First-principles data

Within B1WC, CuSiO3 (Pmma) (remark: not the ground state) is found to have a maximum site-projected spin moment of 0.711 Bohr magnetons.